Computed values

r²SCAN gives the Li-Sn pair (Li_Ga–Sn_Ga) in GaN (charge -1, atom: N with 2 Ga at 1.90 Å, 1 Sn at 1.99 Å and 1 Li at 2.05 Å, 2.0 Å from the defect) a net Bader charge on N in the ground state of -1.61 e and a Bader charge difference Δq of N (defective minus pristine crystal) of 0.00 e.

r²SCAN predicts that Li on Al's site next to interstitial H in wurtzite AlN in P63mc (charge -1, atom: N with 1 H at 1.02 Å and 3 Al at 1.89 Å, 1.0 Å from the defect) has a net Bader charge on N in the ground state of -2.03 e and a Bader charge difference Δq of N (defective minus pristine crystal) of 0.37 e.